Calculated properties

Q: What does SevenNet-0 (machine-learned potential) give for Si_In (4-fold site) in In2CS (P3m1) (under +1% of biaxial strain in the (0001) plane (on the ordered crystal's own axes), 1 in 18)?
A: The substitution energy is -0.3 eV.

Task: estimate the LDA result for Cd_Al (4-fold site) in intermetallic CsAl3 (F222) (1 in 18) (remark: doubtful: it includes the strain energy of another functional's geometry).
Answer: substitution energy 0.0 eV

Q: What does SevenNet-l3i5 (machine-learned potential) give for B substituting for C in Nb2CP (P63/mmc) (1 in 8)?
A: The substitution energy is -0.1 eV.

Task: estimate the PBE result for Cd_Ga (site 3 of 3) in ordered Ga0.5Al0.5As (P3m1) (1 in 9) (remark: doubtful: it includes the strain energy of another functional's geometry).
Answer: substitution energy 1.1 eV

Q: What does LDA give for As_Ge (site 2 of 3) in ordered WGe0.75Si1.25 (Amm2) (1 in 6) (remark: doubtful: it includes the strain energy of another functional's geometry)?
A: The substitution energy is 0.4 eV.

Task: estimate the MACE-MPA-0 (machine-learned potential) result for Sn_V (site 3 of 3) in Bi3V3N8 (bismuth vanadium nitride) (Pm) (1 in 6).
Answer: substitution energy 2.6 eV

Task: estimate the r2SCAN result for Cd substituting for Ga in InGa3Sb4 (P-43m) (1 in 12) (remark: doubtful).
Answer: substitution energy 0.4 eV

Task: estimate the MACE-MPA-0 (machine-learned potential) result for As_Si (next to 6 Co, 1 Rh and 6 Si) in RhCo3Si4 (rhodium cobalt silicide) (R3) (1 in 16).
Answer: substitution energy 1.2 eV

Task: estimate the PBE result for O_C in rock-salt tantalum carbide (1 in 16).
Answer: substitution energy -2.1 eV

Task: estimate the PBEsol result for Se_Te in CdZn3S3Te (P3m1) (1 in 4).
Answer: substitution energy -0.8 eV

Q: What does PBE give for Ni_Pd in GdPd2P2 (gadolinium palladium phosphide) (I4/mmm) (1 in 10)?
A: The substitution energy is 0.0 eV.

Q: What does LDA give for Sb_Sn (site 3 of 3) in HfSn3S8 (hafnium tin sulfide) (Cm) (1 in 6) (remark: doubtful: it includes the strain energy of another functional's geometry)?
A: The substitution energy is 0.9 eV.

Task: estimate the r2SCAN result for Mg substituting for Al (6-fold site) in Sc3YAl2N6 (C2) (1 in 6).
Answer: substitution energy 1.5 eV

Task: estimate the PBE result for Bi_Se in Mg4SSeTe2 (Pm) (1 in 4).
Answer: substitution energy 3.2 eV

Q: What does PBEsol give for Cl_O (site 5 of 6) in Ba3HfTi2O9 (barium hafnium titanium oxide) (Pmm2) (1 in 18) (remark: doubtful: it includes the strain energy of another functional's geometry)?
A: The substitution energy is 4.2 eV.

Task: estimate the PBE+D3(BJ) result for Te substituting for Se in TiSnS3Se (P3m1) (1 in 4).
Answer: substitution energy 0.5 eV

Q: What does PET-OMAD-S (machine-learned potential) give for Si_Al (site 3 of 3) in InGaAl3As5 (indium gallium aluminum arsenide) (R3m) (1 in 12)?
A: The substitution energy is 1.1 eV.

Task: estimate the r2SCAN result for Ag substituting for Zn in NaZnSb (P4/nmm) (1 in 8).
Answer: substitution energy 0.2 eV

Q: What does PET-OMat-S+D3(BJ) (machine-learned potential) give for Y_Sr in Sr2HfZrO6 (strontium hafnium zirconium oxide) (I4/m) (1 in 6)?
A: The substitution energy is 0.6 eV.

Q: What does PBEsol give for F_O in a sheet of yttrium oxyiodide (1 in 8)?
A: The substitution energy is 1.8 eV.

Task: estimate the PBE+D3 result for Cd_Al (site 1 of 4) in intermetallic CuAl7 (C2/m) (1 in 21) (remark: doubtful: it includes the strain energy of another functional's geometry).
Answer: substitution energy 0.6 eV

Q: What does LDA give for Fe_Pt in Mg2PtSi (magnesium platinum silicide) (P6_3/mmc) (1 in 8) (remark: doubtful)?
A: The substitution energy is 1.3 eV.

Task: estimate the PBE result for Ge substituting for Al in GaAlP2 (P-4m2) (1 in 8).
Answer: substitution energy 2.1 eV

Task: estimate the PET-OMat-S (machine-learned potential) result for B substituting for C in tetragonal LaC2 (I4/mmm) (1 in 16).
Answer: substitution energy 0.9 eV